First-principles data

At the HISS level, the point defect Mn_{Si} in 4H-silicon carbide (Si_h site, net magnetic moment 2 μB when the charge is +1 and 3 μB when it is 0) (remark: such values missed their lab check) shows an E_rel (q = +1, from the q = 0 geometry) of 0.33 eV, a SHR in charge state +1, from the geometry of charge state 0 of 4.9, an accepting-mode phonon energy ħΩ for charge state +1, along the +1/0 configuration coordinate of 58 meV, an E_rel (q = 0, from the q = +1 geometry) of 0.36 eV, a SHR in charge state 0, from the geometry of charge state +1 of 5.1 and an accepting-mode phonon energy ħΩ for charge state 0, along the +1/0 configuration coordinate of 63 meV.

According to RPBE, P in fcc Ir (at the Σ5 (001) twist GB) (1.35 solute atoms/nm²) (remark: the same calculation in r2SCAN missed its lab check) has a segregation energy at the most favorable segregation site, referenced to the lowest-energy bulk Ir site (negative means segregation is favorable) of -1.45 eV.

At the PBEsol level, HfO2 (Pbcn, SG 60) with barium at 3.12% of cation sites, charge neutrality being kept by oxygen vacancies at 1.56% of oxygen sites (fully relaxed Hf31BaO63 supercell, one special quasi-random structure) (remark: not checked against measurements) shows a minimum pseudocubic lattice parameter of 4.927 Å, a pseudocubic lattice parameter bpc, with apc ≤ bpc ≤ cpc of 5.215 Å and a pseudocubic long-axis length of 5.700 Å.

At the HSE06 (relaxed in HSE06) level, O_i in a-In-Ga-Zn-O (In:Ga:Zn = 5:1:3) (remark: a learned potential made the glass; not checked against measurements, and a related check on crystals missed) shows a standard deviation over sites of the effective correlation energy U of 0.34 eV.

At the PBEsol on rescaled r²SCAN geometries level, a freestanding 0.42 nm (0001) film of vanadium disilicide in P6_222, #180 (2-layer slab at 300 K, current in the [11-20] direction) (remark: not checked against measurements) shows a Sharvin conductance per unit width with EF shifted by -0.2 eV of 2.83 G₀/nm, a Sharvin conductance per unit width with EF shifted by -0.1 eV of 2.19 G₀/nm, a Sharvin conductance per unit width with EF shifted by +0.1 eV of 2.97 G₀/nm and a Sharvin conductance per unit width with EF shifted by +0.2 eV of 3.75 G₀/nm.

According to r²SCAN ΔSCF on r²SCAN+rVV10 geometries, a surface Si atom (bonded to 3 Si, and to F of the adsorbate; 0.3 Å below the adsorbate-free surface's top heavy atom; one of 2 alike) beside reacted F2 (split into 2 × F (on Si)) on p(2×2) asymmetric-dimer reconstruction of clean Si(100) (areal coverage of 0.85 per square nanometer) (remark: other products may be lower) has an EB(Si 2p3/2) (adsorbate-free surface E_vac = 0, calibrated to one experimental line) of 105.25 eV, a ΔBE(Si 2p3/2) vs. the substrate peak of 1.01 eV, an initial-state contribution to the Si 2p3/2 core-level shift relative to the substrate peak of 0.58 eV and a Si 2p3/2 core-level shift from the substrate line (final-state part only) of 0.43 eV.

According to binary-encounter-Bethe (BEB) theory on Hartree-Fock orbitals with an ωB97M-V threshold, gaseous SiCpH2 (name: (cyclopentadienyl)dihydridosilicon) (remark: not checked against measurements) has a maximum total EI cross section of 15.0 Å² and an electron energy E_max at peak ionization cross section of 68 eV.

At the DD-PBE0 level, interstitial O in amorphous In2O3 (at a site where it rests at charge 0 as a peroxide ion, with O bonded to In at 2.18 Å, In at 2.49 Å, In at 2.54 Å, and O bonded to In at 2.11 Å, In at 2.36 Å, In at 2.45 Å, Fermi level at the conduction band minimum, against ½O2) (remark: a learned potential made the glass; not checked against measurements, and a related check on crystals missed; one site in one model) shows an E^f (q = 0) of 1.15 eV and an E^f (q = -2) of -1.33 eV.

According to r²SCAN+rVV10, antipolar orthorhombic Pbca ZrO2 with a calcium cation fraction of 3.12% and a compensating oxygen-vacancy concentration of 1.56% of O sites (εxx = εyy = 0% referred to the polar phase's (111) plane, this phase's own lowest-energy orientation, one SQS realization, Zr31CaO63) (remark: not checked against measurements) has an energy above the polar Pca2_1 film of -11.0 meV per formula unit.

At the PBE0-D3(BJ) level, the gas-phase reaction SiMe3(O2CH) → SiHMe3 + CO2 shows a modulus of the imaginary harmonic frequency of the transition structure of 436 1/cm, a TS C-H bond distance (cleaving bond) of 1.324 Å, a TS Si-O bond distance (cleaving bond) of 2.202 Å and a length of the incipient Si-H bond at the first-order saddle point of 1.700 Å.

According to r²SCAN+rVV10 on rescaled r²SCAN geometries, the point defect O_{i} in cobalt aluminide in Pm-3m, #221 (O absorbed from O2 gas into its preferred site, coordinated to 2 Co and 4 Al) (remark: not checked against measurements; run without spin, though r2SCAN would give the crystal moments) has a solution energy without ZPE correction of 0.05 eV and an energy of solution corrected for zero-point vibrations using r2SCAN frequencies of 0.07 eV.

At the transition-state theory on optB88-vdW//r²SCAN+rVV10 (no better than guessing on published processes) level, the initial uptake of tetrakis(dimethylamido)zirconium after the inhibitor (dimethylamino)trimethylsilane (100 Pa; a layer with a one-molecule gap in each cell wherever it stays) on bare Cu(111) versus hydroxylated monoclinic ZrO2(-111), with 4.5 bridging OH per nm² (precursor at 10 Pa) (remark: r2SCAN+rVV10 missed its lab check on sticking probabilities; first steps on ideal surfaces, not a film's selectivity; this approach missed its lab check on selectivity) shows a decadic logarithm of the uptake rate ratio r(Cu(111))/r(ZrO2) at 150 °C of 2.9.

At the r²SCAN-D4//ωB97X-D3(BJ) level, the gas-phase dissociative ionization e⁻ + c-C6H12 → C6H11⁺ (SMILES [CH]1CCCCC1) + H + 2 e⁻ (parent molecule: cyclohexane) shows a thermochemical threshold at 0 K of 11.00 eV.

At the ωB97M-V//ωB97X-D3(BJ) level, the dissociation of CF⁺ in vacuum into a neutral carbon atom and a singly charged fluorine cation (remark: not checked against measurements) shows a 0 K dissociation energy of 14.07 eV.

At the r²SCAN with HSE06 band edges level, the point defect H_{O} in rhombohedral barium titanate (optimal growth conditions for doping, H at -0.71 eV and O at -5.41 eV on a chemical-potential scale where the pure elements are 0) (remark: not checked against measurements) shows an E_f(q = +1, EF = E_VBM) of -3.72 eV and a formation energy (EF = Eg/2) of -1.74 eV.

According to r2SCAN, N at the bcc Mo Σ13 (510)[001] symmetric tilt boundary (areal solute density 1/0.76 nm⁻²) (remark: this method missed its lab check) has a segregation energy from interstitial solution in bulk molybdenum to the energetically most favourable site (negative if bound) of -1.93 eV.